Calculated properties

| Compound | Space group | Case | Method | Remark | Result |
|---|---|---|---|---|---|
| tetragonal B₂TaNbO₈ | No. 119 | +1% strain applied along the [110] axis | DFT-PBEsol | doubtful: the result may have an error that comes from the set-up or the analysis | CBM effective mass 3.64 m0 |
| trigonal Mo₃VS₅Se₃ | No. 156 | - | optB86b-vdW | - | net magnetic moment μ 0.06 Bohr magnetons per atom |
| orthorhombic InAlAsSb | No. 25 | - | PBE+D4 | doubtful: the gap is so narrow that the bands may be crossed or inverted | theoretical lowest direct band-gap energy E_dir 0.061 eV |
| cubic Rb₂AgCrF₆ | No. 225 | -1% strain applied along the [110] axis | SevenNet-0 (machine-learned potential) | - | E_strain 0.181 meV atom⁻¹; stress along the uniaxial loading direction (positive for tension) -0.342 GPa |
| 2H-WSSe | No. 186 | - | PBE+D3(BJ) | - | mass density 8.814 g/cm3; mean NN distance 2.451 Å; a-axis length 3.214 Å; cell length c 12.42 Å; mean bond length between the W site and its 6 nearest neighbours 2.471 Å |
| GaBP2 | R3m | - | DFT (r2SCAN) | - | CBM effective mass 0.31 m0 |
| KSrCO3F | P-6m2 | +1.5% uniaxial strain along [0001] | DFT (r2SCAN) | - | total (electronic + ionic) dielectric constant 10.1 |
| tetragonal LiCuS | No. 131 | - | PBE0 | doubtful: it includes the strain energy of another functional's geometry | configurational energy (F4̄3m ordering taken as zero) 20.80 meV atom⁻¹ |